Task: estimate the r²SCAN result for Fe_Ga in alpha-Ga₂O₃ (space group R3̄c, No. 167) (charge state +2, 3 unpaired electrons).
Answer: minimum principal value of the onsite force-constant tensor Φii of the iron atom 29.0 eV/Å², middle eigenvalue of the on-site force-constant matrix of Fe 32.1 eV/Å² and Fe self-force constant along the stiffest principal axis 32.1 eV/Å²